Simulation summary

HSE06 predicts that substitutional Co on the Ga site (6-fold site) in a sheet of Ga$_2$S$_3$ (1 in 16) (remark: doubtful) has an ionization energy of 7.27 eV.

r2SCAN predicts that substitutional Co on the Ag site in chalcopyrite AgGaSe$_2$ (space group I-42d) (1 in 8) has a cell spin magnetic moment of 2.074 μB and a maximum local spin moment of 2.022 μB.

r²SCAN+SOC gives Ti2V3Mo2 (space group C2/m) a N(E) within ~0.4 eV of E$_F$ of 1.320 states/eV per atom.

r²SCAN+SOC gives neutral vanadium on the Nb site in Nb$_2$V$_5$Mo$_5$ (space group C2/m) (36-atom cell) a N(E) within ~0.4 eV of E$_F$ of 0.912 states/eV per atom.

PBEsol predicts that Sc$_2$IrAl(110) (space group P4/mmm) (4.7 Å film) has a N(E) within ~0.2 eV of E$_F$ of 0.889 states/eV per atom.

LDA predicts that Ta$_3$Ni$_2$(110) (space group I4/mmm) (8.9 Å film) has a N(E) within ~0.2 eV of E$_F$ of 1.159 states/eV per atom.

HISS predicts that ordered PtGe$_{0.5}$Si$_{0.5}$(100) (space group Pmc2$_1$) (9.1 Å film) has a work function of 4.98 eV.

PBE0@PBE gives the (11-20) surface of Cd2HgS3 (space group P3m1) (4.1 Å film) a computed smallest direct gap of 3.362 eV.

r²SCAN+D3(BJ) gives neutral vanadium on the P site in a sheet of VPO$_5$ (28-atom cell, from the pure elements) an E$_{form}$ of 0.14 eV.

AM05 predicts that a neutral Ni vacancy in TiCo2NiSi5 (space group P3m1) (36-atom cell, from the pure elements) (remark: doubtful: it includes the strain energy of another functional's geometry) has an E$_{form}$ of 2.81 eV.

PBEsol gives MgYAuAg(110) (space group F-43m) (4.9 Å film) a N(E) within ~0.2 eV of E$_F$ of 0.935 states/eV per atom.

PBEsol predicts that KNa$_2$VO$_4$ (space group I-42m) has an elastic constant C$_{33}$ of 39.51 GPa, an elastic constant C$_{44}$ of 21.50 GPa, a Poisson's ratio (Hill) of 0.314, a longitudinal wave velocity of the polycrystalline aggregate of 4.912 km s⁻¹, a S-wave velocity of the polycrystalline material of 2.560 km s⁻¹ and a Debye temperature from elastic constants of 346.2 K.

SevenNet-l3i5 (machine-learned potential) gives WNi$_3$Pt$_3$Cu$_5$ (space group Cm) a S-wave velocity of the polycrystalline material of 2.007 km s⁻¹ and a Debye temperature from elastic constants of 286.7 K.

r2SCAN predicts that O substituting for N (next to 3 Ca, 2 Hf and 1 Ta) in Ca2HfTaN4 (space group P2/m) (1 in 16) has a N(E) within ~0.4 eV of E$_F$ of 0.216 states/eV per atom.

HSE06 gives a neutral Cl-site vacancy in Rb$_2$AgBr$_3$Cl (space group Amm2) (28-atom cell) a N(E) within ~0.4 eV of E$_F$ of 0.286 states/eV per atom.

optPBE-vdW predicts that a neutral Ge-site vacancy in ordered Sn$_{0.5}$Ge$_{0.25}$Si$_{0.25}$ (space group Ama2) (32-atom cell) has a N(E) within ~0.4 eV of E$_F$ of 0.190 states/eV per atom.